Within WC, the (111) facet of awaruite (Ni3Fe) (t_film = 8.2 Å) is found to have a net magnetization of 1.22 μ_B/atom. FeCo2 (0001) (P-3m1) (t_film = 6.2 Å) was studied in PW91, where its net magnetization equals 2.02 μ_B/atom. Mn2FeGe (100) (Ama2) (t_film = 6.2 Å) was studied in PBEsol (remark: doubtful), where its net magnetization equals 1.03 μ_B/atom. An ultrathin sheet of Ca2FeO3Cl (P4/nmm) (1L) was studied in PBE+D3(BJ), where its net magnetization equals 0.60 μ_B/atom. Within PBE, CoAg (P-6m2) is found to have a net magnetization of 0.89 μ_B/atom. HfVN2 (11-20) (P-6m2) (t_film = 8.9 Å) was studied in r²SCAN, where its net magnetization equals 0.36 μ_B/atom. An ultrathin sheet of FeCl2 (R-3m) (N = 2 layers) was studied in rev-vdW-DF2, where its net magnetization equals 1.33 μ_B/atom. A thin film exposing the (0001) face of Co (ca. 12 Å thick, outermost cobalt exchanged for palladium) was studied in PW91, where its net magnetization equals 1.14 μ_B/atom.